(001) rock-salt LiBr surface in Fm-3m, cubic, 13.8 Å thick layer | r2SCAN meta-GGA | ionisation energy 6.9 eV